Computed values

| formula | symmetry | method | result |
|---|---|---|---|
| KNa2TlBr4 | P2/m | HSE06 | mean distance from Br to its 6 nearest neighbours 3.184 Å |
| Na₄AuIBrCl | P2/m, monoclinic | r2SCAN | mean distance from Br to its 6 nearest neighbours 2.980 Å; mean distance from I to its 6 nearest neighbours 3.140 Å |
| Rb₂KInBr₄ | P2/m, monoclinic | HSE06 | mean distance from Br to its 6 nearest neighbours 3.417 Å |
| K4InI3Br2 | C2/m | r2SCAN | mean distance from Br to its 6 nearest neighbours 3.387 Å; mean distance from I to its 6 nearest neighbours 3.496 Å |